Computed values

compound	system	method	remark	kinetic energy of the atoms that stay (at the run's end, after 79 fs) [eV]	gain in potential energy (at the run's end, after 79 fs) [eV]	energy carried off by the damping that stands for the surrounding solid (at the run's end, after 79 fs) [eV]
bare amorphous InGaZnO4	one impact of a neutral 5 eV H atom, incident along the normal, aimed at a point 0.1 Å from the highest In atom, on a line that passes 1.69 Å from O at the top and 0.10 Å from In 1.2 Å below the top, slab at 0 K	r2SCAN molecular dynamics	one trajectory, not a mean; a learned potential made the glass	0.08	0.19	0.00